Mg3SeS2 in P-3m1, temperature: 900, bands: hse06, carriers: holes, doping: 19 | AMSET without the carriers' screening of phonons (r2SCAN's bands fitted to HSE06's, with spin-orbit coupling) | Seebeck coefficient with 10¹⁹ holes per cm³ at 900 K by AMSET 434 μV/K | peak power factor with holes at 900 K by AMSET 3.9 μW/(cm K²) | peak power factor with holes at 900 K by AMSET along the best axis 5.6 μW/(cm K²) | ratio of the best axis's peak power factor with holes at 900 K by AMSET to the worst axis's at that doping 8.6 | peak figure of merit with holes at 900 K for an assumed lattice 0.23
In₂Zr₃Te₆ in C2/m, #12 | Boltzmann equation in r2SCAN | share of the lattice thermal conductivity that is tunnelling between modes at 300 K by the Boltzmann equation in r2SCAN 24.28 % | mean width of the phonons, as a share of their frequency, in r2SCAN at 300 K 5.8 %
Mg₂Zn₃SeS₄ in Cm, #8 | r2SCAN | volume 21.4 Å³ per atom
Cr₅O₁₂ in Pbcn, #60 | derived from displacements and Berry phases for the dielectric response (r2SCAN+U) | mean frequency of the polar vibrations 425 cm⁻¹